DFT results

| Crystal | Space group | Method | Shear modulus of elasticity [GPa] | Young's modulus [GPa] |
|---|---|---|---|---|
| Mo12NiSi3 | Pmmm | r2SCAN meta-GGA | 139 | 354 |